Simulation summary

amorphous InGaZnO4 (cooled at 3 K/ps), O atom (bonded to 1 In, 1 Ga and 2 Zn; 3.88 Å from the defect) at interstitial H (charge +1; as a hydroxyl; nearest metals Zn at 2.4 Å, Zn at 2.5 Å, In at 2.7 Å, Ga at 2.7 Å and Zn at 2.8 Å)
functional: HSE06 on r2SCAN geometries
remark: such values missed their lab check; a learned potential made the glass; includes a lasting rearrangement of the glass
quadrupole coupling C_Q of ¹⁷O: 1.96 MHz